DFT results

formula & symmetry & case & theory & remark & result & lab value \\
\hline
tetrataenite (NiFe) & - & under an applied pressure of 6 GPa & WC & - & DOS near E_F (about ±0.2 eV) 0.644 states/eV per atom; average electron speed at the Fermi level 4.489 10⁵ m/s; spin polarization around the Fermi energy -16.62 %; maximum spin magnetic moment on a single atom 2.452 Bohr magnetons & Fe0.5Ni0.5 (alloy, Fm-3m) at ambient pressure: ordered moment = 2.6 μB (for Fe, neutron diffraction and magnetometry) \\
NbSe2 & - & sheet, +0.75% biaxial strain in its plane & GFN1-xTB (tight binding) & without LO-TO splitting & highest Γ-point phonon frequency 259 cm-1 & - \\
Mg2Zn2OF6 & Pmmn & - & PBE+D3(BJ) & - & directionally averaged hole effective mass (harmonic mean) 2.748 mₑ & - \\
TaP & P-6m2 & (11-20) in-plane biaxial strain of -1.5% & r2SCAN & - & atomic volume 16 Å³ per atom & - \\
ZnSiO3 & Ibam & ε_[001] = +1.2%, uniaxial & HSE06@PBE & - & calculated min. direct gap 5.415 eV & - \\
SnWO5 & I4mm & at 6 GPa & PBEsol & - & calculated bandgap energy 2.2 eV & - \\
Cs4Rb2V2O7 & P21/c & - & r2SCAN & - & maximum spin magnetic moment on a single atom 0.860 Bohr magnetons & - \\
ThMnSe3 & Cmcm & - & PBEsol & not the ground state & E_form -1.2 eV per atom & - \\